Compound  Symmetry  Theory  G [GPa]  E-modulus [GPa]
Y2TeSe  R3m  DFT-PBEsol  43  109
HgBa₂O₃  Immm  DFT (r2SCAN)  23  62